Calculated properties

formula	space group	case	functional	remark	eigenvalue of A(²⁹Si) closest to zero [MHz]	intermediate-magnitude principal value of the ²⁹Si hyperfine tensor [MHz]	silicon-29 hyperfine interaction along the principal axis of strongest coupling [MHz]
diamond cubic Si	Fd-3m	Ni on Si's site, charge -2, spin 1, about C3v symmetry, nucleus: Si with 1 Ni at 2.26 Å and 3 Si at 2.33 to 2.34 Å, 2.26 Å from the atom with the most spin	HSE06	rough, as it's sensitive to the k-mesh; the isotropic part lacks core polarization	14.9	16.1	16.1